Computed values

Within SevenNet-l3i5 (machine-learned potential), CuZn₂Ge (space group P6₃/mmc, No. 194) is found to have an average volume per atom of 15.4 Å³/atom.
InNiVBr₆ (space group P312, No. 149) was studied in r2SCAN (remark: not the ground state; without LO-TO splitting), where its highest phonon wavenumber at q = 0 (without LO–TO splitting) equals 223 1/cm.